Computed values

We ran rev-vdW-DF2 on the band of the rock of CH2 bonded to two C (the 4th highest in wavenumber of 5 such; one mode per cell) at the reacting site after the step O-H* + Ir(EtCp)(cod) → O-Ir(cod)* + EtCpH (cod = 1,5-cyclooctadiene) on α-cristobalite SiO2(101) surface with 4.9 single silanol groups per nm² (1.6 nm² supercell) (remark: such values missed their lab check in r2SCAN+rVV10; the product may have lower forms) and found that its harmonic wavenumber is 677 cm-1.

When the band of the wag of SiH2 bonded to two Ge (one mode per cell) at the reacting site before the step SiH2* → SiH* + H* (bridging neighbouring atoms of two dimers in one row (Ge and Ge)) on otherwise adsorbate-free Si(001)(2×1) (2.4 nm² supercell) is calculated with rev-vdW-DF2, the harmonic wavenumber is 607 cm-1.

We ran PBEsol on the band of the antisymmetric N-H stretch of weakly hydrogen-bonded NH2 bonded to Si (one mode per cell) at the reacting site before the step N-H* + SiHCl3 → N-SiHCl2* + HCl on β-Si3N4(0001) with NH2 and NH coverages of 6.0 and 6.0 nm⁻² (1.5 nm² supercell) (remark: such values missed their lab check in r2SCAN+rVV10) and found that its harmonic wavenumber is 3509 cm-1.

We ran PBEsol on the band of the skeletal bend at CH bonded to two C and Ru (the lower in wavenumber of 2 such; one mode per cell) at the reacting site before the step C5H5* → C5H4* + H* (earlier: Cp is adsorbed alone) on bare Ru(0001) surface (1.0 nm² supercell) (remark: such values missed their lab check in r2SCAN+rVV10) and found that its harmonic wavenumber is 586 cm-1.

We ran rev-vdW-DF2 on the band of the umbrella of CH3 bonded to C (mixed with the antisymmetric deformation of CH3 bonded to C; the higher in wavenumber of 2 such; one mode per cell) at the reacting site before the step Et* → CH2=CH2* + H* (earlier: Et is adsorbed alone) on bare Mo(110) surface (1.1 nm² supercell) (remark: such values missed their lab check in r2SCAN+rVV10) and found that its harmonic wavenumber is 1528 cm-1.

We ran PBEsol on the band of the Al-O stretch of O bonded to three Al and Hf (mixed with the motion of the slab's own bonds; antisymmetric Al-O stretch of O bonded to two Al and Hf; one mode per cell) at the reacting site before the step HfCl3* → HfCl2* + Cl* (earlier: HfCl4 dissociates at its bond to Cl) on clean α-Al2O3(0001) surface (1.4 nm² supercell) (remark: such values missed their lab check in r2SCAN+rVV10; other bonds also changed, which the equation doesn't show; less sure, as it couples to atoms that were held) and found that its harmonic wavenumber is 678 cm-1.

When the band of the bend of OH bonded to Al, Ga and In (the lower in wavenumber of 2 such; one mode per cell) at the reacting site after the step O-H* + O-AlMe2* → (O)2AlMe* + CH4 (earlier: AlMe3 monomer binds at O-H and loses Me as CH4) on a-InGaZnO4 with 6.9 surface OH sites per nm² (1.2 nm² supercell) is calculated with r2SCAN+rVV10 (remark: such values missed their lab check in r2SCAN+rVV10; one small patch, and a learned potential made the glass; noisy force constants; the product may have lower forms), the harmonic wavenumber is 926 cm-1 and the harmonic wavenumber with D in place of H is 674 cm-1.

When a gain peak (mostly the wag of CH2 bonded to two C) in the infrared difference spectrum (after less before, reacting groups only, field normal to the surface, 20 cm-1 line width) of the step O-H* + Ru(EtCp)(dmpd) → O-Ru(EtCp)* + Hdmpd (dmpd = 2,4-dimethylpentadienyl) on (-111) facet of monoclinic HfO2 hydroxylated to 2.3 terminal and 2.3 bridging OH sites per nm² (1.3 nm² supercell) is calculated with r2SCAN+rVV10 (remark: such values missed their lab check in r2SCAN+rVV10; the product may have lower forms), the harmonic wavenumber is 1337 cm-1.